Simulation summary

Li$_{4}$NbO$_{5}$ (space group P-1) by r²SCAN -> volume 9.3 Å³ per atom
AlBO$_{5}$V (space group P2$_{1}$/c) by r²SCAN+U -> volume 10.6 Å³ per atom
AsBa$_{2}$ (space group I4/mmm) by r²SCAN+rVV10 -> ΔE$_{f}$ -1.08 eV per atom
8H-CSi by HSE06 -> magnetization M 0.00 μB/atom
Ca$_{2}$GeMnO$_{6}$ (space group P2$_{1}$/c) by r²SCAN -> ΔE$_{f}$ -2.54 eV per atom
CrF$_{7}$Fe (space group I4/m) by r²SCAN+U+rVV10 -> magnetization M 0.00 μB/atom
C$_{4}$GeMn$_{8}$Pr$_{4}$Si$_{3}$ (space group Pmm2), (1 0 0)-oriented surface by r²SCAN -> surface energy γ 1.79 J/m^2
AuCo$_{3}$O$_{6}$ (space group P2$_{1}$/c) by r²SCAN+U -> ρ 7.65 g/cm^3, decomposition energy ΔE$_{d}$ (compound minus competing phases) 164 meV per atom